Calculated properties

the reaction Pt(acac)* → Pt* + acac* on Si-terminated PtSi(011) (axes b < a < c) (acac: acetylacetonate) was studied in rev-vdW-DF2 (remark: this method missed its lab check), where its activation barrier from the adsorbed reactant equals 0.53 eV.
The Si knock-on in ordered Si0.5Ge0.5 [F-43m] (144-atom cell, T = 0 K, struck atom bound to 4 Ge atoms, initial momentum tilted about 3° from [110] and 38° from the direction of a bonding partner, Si atom 3.9 Å forward along the recoil axis at a lateral offset of 0.2 Å) was studied in r²SCAN molecular dynamics, where its farthest excursion of the struck atom (after a recoil of 6.91 eV) equals 2.22 Å, its farthest excursion of the struck atom (after a recoil of 8.29 eV) equals 2.52 Å, its farthest excursion of the struck atom (after a recoil of 9.95 eV) equals 2.84 Å, its farthest excursion of the struck atom (after a recoil of 11.9 eV) equals 3.27 Å, its farthest excursion of the struck atom (after a recoil of 14.3 eV) equals 5.09 Å and its farthest excursion of the struck atom (after a recoil of 17.2 eV) equals 5.41 Å.
Within transition-state theory on ωB97M-V//r²SCAN+rVV10, the reaction HfCl4 → HfCl3* + Cl* on amorphous MoO3 with an OH density of 4.1 nm⁻², as a model of native Mo oxide (lateral cell area 1.46 nm², under 10 Pa of gas) (remark: r2SCAN+rVV10 missed its lab check on sticking probabilities; an upper limit; from a constrained structure, not a true saddle; one patch of a glass that a learned potential made; with estimated vibrations) is found to have a log10 of the rate constant of the reaction from the adsorbed state in s⁻¹ (250 °C) of 7.1.
Within PBEsol, the band of the scissor of SbH2 bonded to Si (one mode per cell) at the reacting site after the step SbH3(g) → SbH2* + H* (at the two atoms of one dimer (bare Si and bare Si)) on bare Si(001)-2×1 (2.4 nm² supercell) (remark: the product may have lower forms) is found to have a harmonic wavenumber of 772 cm-1.
the dissociation of adsorbed MoO(OH) into adsorbed MoO and OH on Si-terminated hexagonal MoSi2(10-11) was studied in RPBE//rev-vdW-DF2 (remark: the barrier may be far too high, as the path may not begin at the reactant's lowest pose), where its activation barrier from the adsorbed reactant equals 0.96 eV.
An N atom (in a molecule with no bond to the surface; bonded to 2 C and Zr; one of 3 alike) of intact adsorbed ZrCp(NMe2)3 on amorphous SiO2 surface with OH at an areal density of 4.1 nm⁻² (surface concentration Γ = 0.69 nm⁻²) was studied in r²SCAN ΔSCF on r²SCAN+rVV10 geometries (remark: not checked against measurements; one small patch, and a learned potential made the glass; the surface is metastable, as it has a lower form; at best metastable, as a reacted form is lower), where its core-level N 1s binding-energy shift (relative to N bonded to 2 C and Zr in gaseous ZrCp(NMe2)3) equals 0.53 eV, its initial-state part of the N 1s shift (relative to N bonded to 2 C and Zr in gaseous ZrCp(NMe2)3) equals 1.18 eV and its final-state (screening) part of the N 1s shift (relative to N bonded to 2 C and Zr in gaseous ZrCp(NMe2)3) equals -0.65 eV.
Within ωB97X-D3(BJ), gaseous CH3CF2⁺ (singlet, cation of: 1,1-difluoroethyl radical) is found to have a C-F bond length of 1.251 Å, a C-C distance of 1.450 Å, a shortest C-H bond length of 1.091 Å and a longest C-H bond length of 1.105 Å.
Co/Si-terminated CoSi(100) with adsorbed CH3CHCHC(CH3)O was studied in detailed balance with unit sticking on rev-vdW-DF2 (remark: this method missed its lab check on binding energies), where its log10 of the desorption rate constant in s⁻¹ (200 °C) equals -3.7, its log10 of the desorption rate constant in s⁻¹ (300 °C) equals 0.3 and its log10 of the desorption rate constant in s⁻¹ (400 °C) equals 3.1.
Within BEEF-vdW on rescaled rev-vdW-DF2 geometries, a single H dopant replacing a host atom 4.4 Å under the W(110) surface (H sits at the side of the vacancy, whose formation is included) (remark: the same calculation in rev-vdW-DF2 missed its lab check on pure metals) is found to have a substitution energy (H taken from gaseous ½ H2, W returned to solid W) of 3.29 eV.
oxygen vacancy with incorporated nitrogen near the interface between amorphous HfO2 and the amorphous InGaZn4O7 beneath it (0.2 Å from interface 1 on the amorphous HfO2 side) was studied in HSE06 (remark: one site in one model; includes a wider rearrangement of the stack; this method missed its lab check), where its transition level above valence band of amorphous InGaZn4O7 (+3/+2) equals 1.02 eV.
Substitutional Sb on the B site (Sb_B) in c-BAs (in the q = +2 charge state) was studied in HSE06 (remark: from a small supercell, whose images affect the defect strongly), where its on-site force constant of Sb (in any direction) equals 20.8 eV/Å².
Within PBEsol, polar orthorhombic ZrO2 whose cation sites are 6.25% Gd and 3.12% Si, with 1.56% of the O sites vacant to compensate (fully relaxed (zero stress), one Zr29Gd2SiO63 SQS realization, single ferroelectric domain, Voigt axes 1 ∥ long lattice vector and 3 ∥ P counted from fluorite) (remark: not checked against measurements) is found to have a piezoelectric constant e31 of -0.33 C/m², a piezoelectric constant e32 of -1.07 C/m², a piezoelectric constant e15 of 0.14 C/m² and a piezoelectric constant e24 of 0.92 C/m².
Within harmonic transition-state theory on r²SCAN+rVV10//rev-vdW-DF2, cyclo[C(C(C)(CH2))CCHC(CH3)(O)CHCH]_ad + O_ad → cyclo[C(C(C)(CH2))CCC(CH3)(O)CHCH]_ad + OH_ad on the (10-11) surface of Ru (remark: the same calculation in rev-vdW-DF2 missed its lab check on barriers; the barrier may be too low, as DFT didn't follow the whole path) is found to have a log10 of the forward rate constant in s⁻¹ (200 °C, per site at unit coverages) of -4.2, a log10 of the forward rate constant in s⁻¹ (300 °C, per site at unit coverages) of -1.2, a log10 of the forward rate constant in s⁻¹ (400 °C, per site at unit coverages) of 1.0 and a log10 of the backward rate constant in s⁻¹ (300 °C, per site at unit coverages) of 2.4.
La2O3 [P-3m1] (A-type structure, in tension along [10-10], other stresses relaxed) was studied in PBEsol, where its true tensile stress (at 25.6% tensile strain) equals 11.8 GPa, its true tensile stress (at 26.2% tensile strain) equals 11.2 GPa and its true tensile stress (at 27.5% tensile strain) equals 9.66 GPa.
Within PBE0-D3(BJ) on r²SCAN+rVV10 geometries, the reaction Si-O + HCl → Si-Cl + H-O of one molecule with one Si-O bond in fluorinated silicate glass (SiOF) containing 7 at.% F (Si36F8O68 cell) (one bond chosen as representative, 1.62 Å long, coordination 4 O at the attacked Si and 2 Si at the leaving O, angle at that O 142°) (remark: barely checked against measurements; the glass is a bond-switching model; probably about 0.2 eV too low, to judge by coupled cluster on molecules; the highest of 2 saddles) is found to have a transition-state energy (relative to the free gas and the empty glass) of 1.68 eV and an activation barrier (from the molecule's lowest state beside the bond) of 2.12 eV.
The reaction O-H* + Hf(NMe2)4 → O-Hf(NMe2)3* + HNMe2 (Hf(NMe2)4 = tetrakis(dimethylamido)hafnium) at a full inhibitor layer of (dimethylamino)trimethylsilane (bound by SiMe3(NMe2) + H* → SiC3H9* + C2H7N; 3.9 per nm²), less one molecule per cell, on amorphous Ta2O5 with 4.7 OH per nm² (1.27 nm² cell) was studied in rev-vdW-DF2//r²SCAN+rVV10 (remark: not checked against measurements; one patch of a glass that a learned potential made; the slab has a lower form), where its reaction energy (from the separated reactants to the adsorbed products) equals -0.61 eV and its reaction energy (from the separated reactants to the separated products) equals -0.73 eV.